Simulation summary

Co$_{2}$Ni$_{7}$O$_{9}$ in #225 / r2SCAN meta-GGA / K$_{0}$ 213 GPa
LiAgAl2S4 in I-4 / r2SCAN meta-GGA / K$_{0}$ 58 GPa
Cu3PTe4 in I-42m / r2SCAN+rVV10 / K$_{0}$ 62 GPa
Hf2TeO6 in P21 / r2SCAN meta-GGA / K$_{0}$ 73 GPa
GaRu$_{2}$Sc in #123 / r2SCAN meta-GGA / K$_{0}$ 184 GPa
Sc$_{6}$AuNaI$_{12}$ in #148 / r2SCAN+rVV10 / K$_{0}$ 23 GPa
CrFeO$_{3}$ in #155 / r2SCAN+U / K$_{0}$ 225 GPa
Ga$_{2}$BeSiAs$_{4}$ in #82 / r2SCAN meta-GGA / K$_{0}$ 78 GPa
ZrTe2 in Fd-3m / r2SCAN+D4 / K$_{0}$ 33 GPa
Hf$_{12}$CuLi$_{23}$O$_{36}$ in #5 / r2SCAN meta-GGA / K$_{0}$ 115 GPa
Zn3(AsO4)2 in P21/c / r2SCAN meta-GGA / K$_{0}$ 74 GPa
Nb$_{6}$Ba$_{5}$Cs$_{2}$O$_{21}$ in #166 / r2SCAN meta-GGA / K$_{0}$ 80 GPa
KHf2TiN4 in R-3m / r2SCAN meta-GGA / K$_{0}$ 166 GPa
VAl$_{2}$O$_{4}$ in #74 / r2SCAN meta-GGA / K$_{0}$ 218 GPa
Be$_{4}$CuIr in #216 / r2SCAN meta-GGA / K$_{0}$ 190 GPa
TcIn$_{14}$MnO$_{24}$ in #2 / r2SCAN meta-GGA / K$_{0}$ 167 GPa
PbSi2O5 in Pnma / r2SCAN meta-GGA / K$_{0}$ 37 GPa
Ti$_{2}$Si in #62 / r2SCAN meta-GGA / K$_{0}$ 136 GPa
Mg$_{25}$Cs$_{2}$H$_{52}$ in #1 / r2SCAN+rVV10 / K$_{0}$ 37 GPa
β-zirconium monosilicide in #63 / r2SCAN meta-GGA / K$_{0}$ 150 GPa
Al$_{9}$Co$_{2}$La in #191 / GGA-PBEsol / K$_{0}$ 98 GPa
HgBa$_{2}$Se$_{2}$ in #63 / r2SCAN meta-GGA / K$_{0}$ 26 GPa
InSiAsO$_{6}$ in #163 / r2SCAN meta-GGA / K$_{0}$ 211 GPa
Ba$_{25}$Ra$_{7}$O$_{32}$ in #221 / DFT-LDA / K$_{0}$ 84 GPa